Calculated properties

[DFT (PBEsol)] low-cristobalite SiO₂(101) (single-silanol coverage: 4.9 nm⁻²), band of the antisymmetric Si-O stretch of O bonded to two Si (one mode per cell) at the reacting site before the step O-SiMe3* + GaMe3 → O-GaMe2* + SiMe4 (earlier: SiMe3(NMe2) binds at O-H and loses NMe2 as HNMe2), A_cell = 1.6 nm² (remark: not checked against measurements; rough, from few k-points): absolute IR intensity A per cell (E ∥ surface, both directions summed) = 10 km/mol